{"compound": "Mn2ZrGe2", "space_group": "I4/mmm", "method": "DFT-PBEsol", "calculated VBM–CBM gap [eV]": 0.0}